First-principles data

Crystal & Space group & System & Theory & Result \\
\hline
Ca$_{2}$GaSb & Amm2, No. 38 & - & LAK & mean density of states in a window of roughly ±0.2 eV centred on E$_{F}$ 0.522 states/eV per atom; mean Fermi speed 3.610 10⁵ m/s \\
CsCl-type RuSc & - & - & LDA & mean density of states in a window of roughly ±0.2 eV centred on E$_{F}$ 0.887 states/eV per atom; mean Fermi speed 5.324 10⁵ m/s \\
Zr$_{4}$Al$_{3}$ & P6/mmm, No. 191 & +1.2% biaxial strain in the (0001) plane & LAK & mean density of states in a window of roughly ±0.2 eV centred on E$_{F}$ 0.398 states/eV per atom \\
ReMoO6 & P4/mmm & - & PBE & mean density of states in a window of roughly ±0.2 eV centred on E$_{F}$ 0.160 states/eV per atom \\